First-principles data

formula, symmetry, case, method, remark, result, experiment
rocksalt LaSb, -, "(001)-oriented surface, 16.4 Å thick film", MACE-MPA-0 (machine-learned potential), -, surface energy 0.47 J/m², -
MgO, Fm-3m, "(110) surface, 11.9 Å film", GGA-PBE, -, E_vac − E_CBM 2.17 eV, MgO (Fm-3m): electron affinity = 1 eV
Hf1 S8 Sn3, -, freestanding sheet, GGA-PBEsol, -, computed energy gap 0.88 eV, -
Al3 Pd3 Sc2, P-4m2, "neutral Al-on-Sc antisite (next to 4 Al and 8 Pd), cell size N_atoms = 32", GGA-PBEsol, -, DOS within ~0.4 eV of E_F 0.652 states/eV per atom, -
LaYGeI2, R3m, -, PET-OMAD-S+D3(BJ) (machine-learned potential), -, Hill shear modulus 14.32 GPa; aggregate Young's modulus Y (VRH) 37.01 GPa; stiffness matrix element C11 52.63 GPa; stiffness matrix element C12 21.06 GPa; stiffness matrix element C13 17.96 GPa; stiffness matrix element C33 48.18 GPa, -
β-Ge3N4, P63/m, -, HSE06@PBE, -, computed max. energy gap near E_F 3.431 eV; computed gap between the highest occupied and lowest unoccupied levels 3.431 eV, -
As2 Ga1 In1, P3m1, "Ge dopant on an As site (next to 1 Ga and 3 In), 1 in every 18 substituted", HSE, doubtful, net μ_spin per cell 2.991 μ_B, -
Al2 Ga1 In3 N6, P31m, -, PBE+D3(BJ), doubtful: it includes the strain energy of another functional's geometry, ΔE_mix vs. P3m1 InGaN2 and P3m1 InAlN2 -1.435 meV/atom, -
O4 Ti1 Zr1, I41/a, "(001)-oriented surface, 7.8 Å thick film", LDA, -, ionization potential (IP) 7.48 eV, -
Ag1 Ca2 Zn1, Amm2, "(010)-oriented surface, 6.1 Å thick film", GGA-PBEsol, -, workfunction 3.30 eV, -
Cd1 Cl8 Zn3, R-3m, "freestanding sheet, 2 ML", LDA, -, E_vac − E_CBM 3.55 eV, -
As1 Ga3 Sb2, P3m1, "(11-20)-oriented surface, 6.4 Å thick film", revPBE, doubtful: it includes the strain energy of another functional's geometry, surface energy 0.41 J/m², -